DFT results

Crystal & Symmetry & Case & Method & Mean atomic volume [Å3/atom] \\
\hline
YMnRuP$_{2}$ & I-4m2 & - & r2SCAN & 15.0 \\
YFe$_{2}$Ga$_{2}$C & P4/mmm & +3% biaxial strain in the (001) plane & HSE06 & 13.9 \\
spinel MgSc$_{2}$Se$_{4}$ & Fd-3m & - & HSE06 & 24.9 \\
LaYInZn & F-43m & - & MS2 & 26.4 \\